DFT results

[r²SCAN] In3Se4 (space group R-3m), substitutional Ni impurity at the In site (3-fold site), 1 of 12 replaced (remark: doubtful: it includes the strain energy of another functional's geometry): ΔE_sub = 1.07 eV